Calculations on a (010)-oriented surface of Mn6N (space group C2/m) (terminated by a half-occupied layer of Mn2N, with 2 Mn beneath) with r2SCAN yield a scalar surface stress ½ Tr f (positive if tensile) of 1.1 N/m. With r2SCAN, we obtain for a (10-10)-oriented surface of Mn6Ge2B (space group P-62m) (Mn-terminated, with Ge beneath) a surface energy of 1.64 J/m2. With r²SCAN+rVV10 with HSE06 band edges, we obtain for H at an interstitial site (H_i) in MgCd3Te4 (space group I-42m) (Δμ at the growth limit of lowest defect ΔHf) a ΔHf (EF = E_VBM + Eg/2) of 2.07 eV. Calculations on a Zr dopant on a Ga site (Zr_Ga) in ZnInGaO4 (space group R3m) (Δμ at the growth limit of lowest defect ΔHf) with r²SCAN with HSE06 band edges (remark: further charges may be stable) yield a ΔHf (EF = E_VBM + Eg/2) of -0.34 eV. With r2SCAN, we obtain for a neutral O vacancy (V_O) in CaB6O10 (space group P21/c) (Wyckoff position 4e at (0.37, 0.64, 0.4), O-rich limit) an unrelaxed defect formation energy of 7.02 eV and a net magnetic moment change Δμ of 0.0 μ_B. Calculations on Ta on La's site in LaTaO4 (space group Cmc21) with r²SCAN with HSE06 band edges (remark: The perfect crystal gains by a distortion that a defect or a carrier set off in another calculation, so it is probably unstable at 0 K, and these numbers are for the undistorted form) yield a no. of unpaired electrons for defect charge +2 of 0.00 and a no. of unpaired electrons for defect charge +1 of 1. Calculations on a (001)-oriented surface of Mn13Si3 (space group P4mm) (Mn-terminated, with 2 Si, Mn, 4 Mn and Mn2Si beneath and, on the other side, terminated by 4 Mn, with Mn beneath) with r2SCAN yield a surface energy averaged over both terminations of 1.87 J/m2 and a mean direction-averaged surface stress (tensile positive) of 0.7 N/m. With r2SCAN, we obtain for ZrFe4P2 (space group P42/mnm) a formation enthalpy of -0.62 eV per atom. With r2SCAN, we obtain for Au2Ge (space group Pbcn) a formation enthalpy of 0.13 eV per atom. With HSE06, we obtain for the (011) surface of Rb2O2 (space group Immm) (ending in Rb over O, from the bulk band edges) (remark: The ionisation energy lies outside the usual range, so it may be wrong) an E_vac − E_VBM of 2.50 eV. With r²SCAN on a learned potential's paths, we obtain for Ge migration by the interstitial mechanism in ZrGe2 (space group Cmcm) (path: the easiest that leads in all three directions) an energy barrier for 3D migration of 1.26 eV. Calculations on barium dissolved at low concentration in Yb3Pd (space group Pnma) with r2SCAN (remark: it replaces Yb) yield a ΔH_sol at saturation of 0.67 eV and a solute-induced volume change of 15.6 Å³ per solute atom. With r2SCAN, we obtain for the (20-1) surface of Sr3Ga3Al (space group C2/m) (ending in Sr over Sr and SrGa) a surface energy of 0.46 J/m2. With r2SCAN, we obtain for a (10-12)-oriented surface of alpha-MnAs (space group P63/mmc) (As-terminated, with 2 Mn beneath) a work function of 4.43 eV. With HSE06, we obtain for a Mn dopant on a Ga site (Mn_Ga) in alpha-GaN a free-to-bound emission linewidth at 300 K (hole capture in charge state -1) of 0.49 eV. Calculations on BaMn2O(PO4)2 (space group C2) with r²SCAN+U yield a convex hull distance ΔE_hull of 30 meV/atom and a density ρ of 4.03 g/cm3.